Crystal & Symmetry & Case & Theory & Remark & Result \\
\hline
NiC2N2SeS & Cm & - & PBEsol+DMFT & - & largest local d moment surviving at long times in the paramagnet 1.750 μB; largest instantaneous d-shell magnetic moment 1.835 μB \\
O8 P2 Sn1 Sr1 & C2/m, monoclinic & - & LDA+U & - & electron band mass 0.67 mₑ \\
Bi4 S7 Sn1 & P3̄m1, trigonal & uniaxial strain ε = -2.4% along [112̄0] & PBE0 & - & theoretical VBM–CBM gap 1.6 eV \\
O6 P2 Sr1 & P3̄1m, trigonal & - & DSH & - & theoretical smallest direct gap 10.01 eV \\
Cu1 Ni2 Sn1 & I4/mmm, tetragonal & - & r2SCAN & - & a-axis length 3.857 angstrom; lattice parameter c 6.951 angstrom; calculated density 9.621 g/cm³; average nearest-neighbor distance ⟨dNN⟩ 2.596 angstrom; shortest Cu nearest-neighbour distance 2.596 angstrom; longest center-to-vertex distance in the Cu coordination polyhedron 2.728 angstrom \\
B2NP & R3m & - & SevenNet-l3i5 (machine-learned potential) & doubtful: it relaxed to a cell whose proportions differ from the given one's by over 8% & lowest zone-center optical phonon frequency (negative if imaginary) 278.4 cm-1 \\
N1 Ni1 Zr3 & Cmcm, orthorhombic & - & r2SCAN & - & volume 16 Å³/atom \\
Ga1 Hf2 O1 & P6₃/mmc, hexagonal & - & LAK & - & average DOS within approximately ±0.2 eV of the Fermi level 0.519 states/eV per atom \\